* Fe4CSi3 (space group R3, #146): MACE-MPA-0 (machine-learned potential) G_H 80.69 GPa, Hill Young's modulus E_H 208.2 GPa, single-crystal elastic constant C11 277.2 GPa, single-crystal elastic constant C12 100.9 GPa, single-crystal elastic constant C13 96.88 GPa, single-crystal elastic constant C33 352.2 GPa
* Pb2ZrRuO6 (space group P4/mmm, #123): DFT-PBEsol electronic density of states near the Fermi level (within about 0.2 eV) 0.383 states/eV per atom, near-E_F spin polarization -2.22 %, largest local magnetic moment (spin contribution) 0.874 Bohr magnetons
* Li2MgBi (space group P4/mmm, #123): DFT-PBE θ_D^el 265.6 K
* GaAlAs2 (space group P3m1, #156): hybrid DFT (HSE06) theoretical min. direct gap 1.419 eV